Computed values

## a Si dangling bond (backed by three N) with added Cl near the interface of SiO2 on Si3N4, 6.8 Å into the amorphous Si3N4 from interface 1
TASK results
remark: one site in one model; shallow levels aren't counted; a lower structure may be missing
stable charge across the gap of amorphous Si3N4: 0.00 e

## wurtzite GaN, manganese–hydrogen defect pair (Mn_Ga–H_i), charge +1, Cs symmetry, local vibrational mode: the 4th highest of 4, mostly of atoms other than the defect's H, in a phonon gap
r²SCAN results
share of the mode's kinetic energy (on an N 1.02 Å from the defect's H): 0.61
share of the mode's kinetic energy (on the defect's H): 0.07
share of the mode's kinetic energy (on a nearby N, the higher in share of 2 such): 0.04
share of the mode's kinetic energy (on a nearby N, the lower in share of 2 such): 0.02